Simulation summary

At the PBE level, Co₃Fe₃Ni₄ (P4mm, No. 99) (ε_[001] = +1%, uniaxial) shows an average volume per atom of 11.2 Å³/atom.

At the PBEsol level, Al₂AsIn₂Sb₃ (Pmm2, No. 25) (biaxial ε∥ = -1.6%, (100) plane) shows a largest In–ligand distance in the first coordination shell of 2.781 Å and an ε⊥ (normal to the (100) plane) of 1.194 %.

At the PBEsol level, InVO4 (I41/a) (on the lattice of YVO4) shows an electron effective mass m* of 1.05 mₑ.

At the PBEsol level, GaIn₃NSb₃ (Pmm2, No. 25) shows a calculated band gap of 0.00 eV.

According to GW (G0W0@PBEsol), CdS₂Zn (R3m, No. 160) has a calculated band gap of 2.35 eV.

At the PBE level, C₄Co₈Fe₅ (Cmmm, No. 65) shows a magnetization M of 1.25 Bohr magnetons per atom.

At the r2SCAN level, Ge₃Se₄Sn (C2/m, No. 12) shows a minimum first-shell coordination distance d_min of Sn of 2.950 Å and a largest Sn–ligand distance in the first coordination shell of 2.955 Å.

According to r2SCAN, Al₂As₆Ga₃In (P31m, No. 157) has an average volume per atom of 23.7 Å³/atom.

At the HSE06@PBE level, GeO₄Si (Imm2, No. 44) (P = 2.5 GPa) shows a calculated band gap of 6.26 eV.

According to HSE06@PBE, SSe₃W₂ (P6̄m2, No. 187) (P6̄m2 chemical order, 20% hetero-pairs) has a calculated band gap of 0.96 eV.

According to PBEsol, AgClSSr (P4/nmm, No. 129) has an average volume per atom of 22.0 Å³/atom.

At the PBEsol level, Ga2GeSiO7 (Cm) (on the lattice of In2GeSiO7) shows a calculated band gap of 1.10 eV.